Simulation summary

- TiTa$_3$B$_4$ (No. 25), (001) face: r2SCAN meta-GGA γ$_{surf}$ 3.38 J/m^2
- Sr$_2$Fe$_3$Sb(PO$_4$)$_6$ (No. 146), (01$\bar{1}$2) face: r²SCAN+U+rVV10 (remark: may be polar) γ$_{surf}$ 1.05 J/m^2
- MnFe5Al6 (Cmmm), (132) surface: r2SCAN meta-GGA γ$_{surf}$ 1.67 J/m^2
- LaAu$_3$Si$_2$ (No. 191), (11$\bar{2}$1) face: r2SCAN meta-GGA γ$_{surf}$ 0.59 J/m^2
- Ti$_8$Al$_4$CN$_3$ (No. 164), (10$\bar{1}$2) face: r2SCAN meta-GGA γ$_{surf}$ 2.09 J/m^2
- La$_3$BeCrS$_7$ (No. 173), (0001) face: r2SCAN meta-GGA γ$_{surf}$ 0.67 J/m^2
- SmPdGa (No. 62), (210) face: r2SCAN meta-GGA γ$_{surf}$ 1.18 J/m^2
- AgGaTeSe (No. 24), (012) face: r²SCAN+rVV10 γ$_{surf}$ 0.46 J/m^2
- lithium bismuthate (No. 56), (110) face: r2SCAN meta-GGA γ$_{surf}$ 0.94 J/m^2
- BeAl$_2$SiN$_4$ (No. 31), (210) face: r2SCAN meta-GGA γ$_{surf}$ 2.33 J/m^2
- YZr2N2 (Immm), (105) surface: r2SCAN meta-GGA γ$_{surf}$ 1.57 J/m^2
- Nd5AsS5 (C2/m), (20-1) surface: r2SCAN meta-GGA γ$_{surf}$ 0.60 J/m^2
- B2 GdAl, (100) face: r2SCAN meta-GGA γ$_{surf}$ 1.36 J/m^2
- LaGaSe$_2$ (No. 6), (110) face: r2SCAN meta-GGA (remark: may be polar) γ$_{surf}$ 0.62 J/m^2
- Y$_2$Mn$_5$Co$_{12}$ (No. 166), (21$\bar{3}$1) face: r2SCAN meta-GGA γ$_{surf}$ 1.87 J/m^2
- Sc3SbTe3 (Pm-3m), (110) surface: r²SCAN+rVV10 γ$_{surf}$ 0.69 J/m^2